At the HSE12 level, MnRuRhGe [F-43m] shows a net moment of 1.08 μB per atom. At the PBEsol level, rhombohedral ScLaS2 [R3m, #160] (in the LaYS2 lattice) shows a resistivity times mean free path, ρλ (along c) of 54.46 10⁻¹⁶ Ω m².